formula	symmetry	system	theory	remark	Fermi contact hyperfine parameter a of ⁷⁷Se [MHz]	axial part b of the ⁷⁷Se hyperfine interaction (A∥ = a_iso + 2b) [MHz]
diamond cubic Si	Fd-3m	Se on Si's site next to interstitial Cl, charge 0, spin 1/2, about Cs symmetry, nucleus: Se with 3 Si at 2.41 to 2.47 Å and 1 Cl at 2.69 Å, part of the defect, 2.46 Å from the atom with the most spin	HSE06	probably depends on the cell's size; sensitive to the k-mesh; the isotropic part lacks core polarization; in a test radical the isotropic part was over 25% off the all-electron value	425	25.3
baddeleyite (ZrO2)	-	selenium on the oxygen site (SeO), charge +1, spin 1/2, on the O site with 3 Zr at a mean 2.09 Å, about C1 symmetry, nucleus: Se with 2 O at 2.42 to 2.58 Å and 4 Zr at 2.52 to 2.95 Å, part of the defect and with the most spin	HSE06	this charge is never the stable one; the isotropic part lacks core polarization; in a test radical the isotropic part was over 25% off the all-electron value	17.8	318